DFT results

1. molybdenum (Mo) in Im-3m, no. 229, Ti_Mo + B_i defect complex, 108-site supercell, 1.98 Å apart, sharing 4 host neighbours, B beside 5 Mo: r2SCAN (remark: not checked against measurements; the interaction reaches far, so further shells and periodic images may matter) E_bind (> 0 attractive, < 0 repulsive) 0.080 eV